First-principles data

reaction Ir(C2H4)2(acac)* → Ir(C2H4)2* + acac* on Ir(111) precovered with 11.2 Al per nm², 1.61 nm² cell, acac: acetylacetonate by rev-vdW-DF2 (remark: the surface itself rearranges; the search may have missed a lower arrangement of the layer; DFT didn't follow the whole path) → Ir-O distance in the transition state (breaking bond) 2.31 Å, magnitude of the transition state's imaginary frequency (rigid slab) 23 cm-1, net Bader charge on the adsorbate in the transition state -3.13 e, zero-point correction to the forward barrier -0.02 eV